Computed values

Crystal	Symmetry	System	Functional	Remark	Substitution energy [eV]
tetragonal perovskite TiPbO3	-	Ag-on-Ti substitution (Ag_{Ti}), on 1 of 8 sublattice sites	SCAN+rVV10	doubtful: it includes the strain energy of another functional's geometry	11.67
Zn2Hg2S3Te	No. 6	Ga-on-Zn substitution (Ga_{Zn}) (site 2 of 4), on 1 of 8 sublattice sites	MS0	doubtful: it includes the strain energy of another functional's geometry	0.84
CoRh7	No. 225	Ni-on-Co substitution (Ni_{Co}), on 1 of 4 sublattice sites	DFT-PBEsol	not the ground state	-0.09
SnThRb2S4	No. 10	Na-on-Rb substitution (Na_{Rb}) (site 2 of 2), on 1 of 8 sublattice sites	r²SCAN+rVV10	-	0.74
Ba3NF3	P21/m	Se substituting for N, 1 in 4	MS1	doubtful: it includes the strain energy of another functional's geometry	-1.72
ordered Ba0.5Sr0.5Ge	No. 26	Rb-on-Ba substitution (Rb_{Ba}), on 1 of 8 sublattice sites	DFT-PBEsol	-	1.33
Y2I3	No. 12	Ti-on-Y substitution (Ti_{Y}) (9-fold site), on 1 of 12 sublattice sites	HSE06+D3(BJ)	-	1.56
GeBi2Te4	No. 166	Ag-on-Bi substitution (Ag_{Bi}), on 1 of 8 sublattice sites	rVV10	-	1.24
anatase TiO2	I41/amd	K substituting for Ti, 1 in every 10 substituted	DFT (LDA)	doubtful: it includes the strain energy of another functional's geometry	12.03
A15 Nb3Sn	Pm-3n	Ge substituting for Nb, 1 in 24	DFT-HSE06	-	-0.11
Ga5In3Te4Se4	No. 6	I-on-Se substitution (I_{Se}) (site 4 of 4), on 1 of 8 sublattice sites	rVV10	doubtful	0.48
RuCuAl2	Fm-3m	Cd substituting for Al, 1 in 16	rev-vdW-DF2	-	1.69
AlInPd4La2	No. 164	Cd-on-In substitution (Cd_{In}), on 1 of 4 sublattice sites	PET-OMat-S (machine-learned potential)	-	0.38
orthorhombic RuB2	-	Cu-on-Ru substitution (Cu_{Ru}), on 1 of 8 sublattice sites	DFT-r2SCAN	-	2.94
In2AgZr	No. 123	Hf-on-Zr substitution (Hf_{Zr}), on 1 of 8 sublattice sites	DFT-r2SCAN	doubtful	0.58
Al	P4132	Zn substituting for Al (site 1 of 2), 1 in 40	DFT-r2SCAN	-	0.12
anti-Th3P4-type Y4Sb3	-	Si-on-Sb substitution (Si_{Sb}), on 1 of 12 sublattice sites	DFT-PBEsol	-	0.75
Cd4HgS3Te2	Cm	Bi substituting for Te (next to 2 Cd and 2 Hg), 1 in 6	mBEEF	doubtful: it includes the strain energy of another functional's geometry	1.54
BiRh3Mg3	No. 166	As-on-Bi substitution (As_{Bi}), on 1 of 4 sublattice sites	r²SCAN+rVV10	doubtful: it includes the strain energy of another functional's geometry	-0.78
LaSe2	No. 14	Bi-on-Se substitution (Bi_{Se}) (next to 1 Se), on 1 of 16 sublattice sites	r²SCAN+D4	doubtful	1.24
K2Mg3SiP4	C2	Cu substituting for Mg (site 1 of 3), 1 in 9	OFR2	doubtful: it includes the strain energy of another functional's geometry	1.66
Sn2Au2CaSr	No. 164	Eu-on-Sr substitution (Eu_{Sr}), on 1 of 6 sublattice sites	MACE-MPA-0 (machine-learned potential)	-	0.00
eta2-CuAl	No. 12	Sn-on-Cu substitution (Sn_{Cu}) (site 3 of 3), on 1 of 15 sublattice sites	AM05	doubtful: it includes the strain energy of another functional's geometry	2.60
AlTi2C	No. 160	vanadium-on-Ti substitution (site 1 of 2), on 1 of 14 sublattice sites	DFT-r2SCAN	-	0.42
HgAgSBr	No. 51	P-on-S substitution (P_{S}), on 1 of 8 sublattice sites	PET-OMAD-S (machine-learned potential)	doubtful: it relaxed to a cell whose proportions differ from the given one's by over 8%	0.94
CaHBr2	No. 2	Cl-on-Br substitution (Cl_{Br}) (site 2 of 2), on 1 of 16 sublattice sites	PET-OMat-S (machine-learned potential)	-	-0.56
TaMo2CrN2	P4mm	S substituting for N (next to 4 Cr, 1 Mo and 1 Ta), 1 in 8	DFT-PBEsol	-	1.35
FeCo2Ga	Fm-3m	Sb substituting for Co, 1 in 16	r²SCAN+rVV10	-	2.82
ordered Mg0.2Zn0.8Te	No. 119	Cd-on-Zn substitution (Cd_{Zn}) (site 1 of 2), on 1 of 12 sublattice sites	SevenNet-0 (machine-learned potential)	-	0.04
AlTi3C	No. 221	Ga-on-Al substitution (Ga_{Al}), on 1 of 8 sublattice sites	DFT-r2SCAN	-	-0.19
Ni14MnMo	No. 123	Cu-on-Ni substitution (Cu_{Ni}) (site 1 of 5), on 1 of 28 sublattice sites	DFT-r2SCAN	-	-0.06
hexagonal GaTe	No. 194	Pb-on-Te substitution (Pb_{Te}), on 1 of 16 sublattice sites	PET-OMat-S+D3(BJ) (machine-learned potential)	-	1.95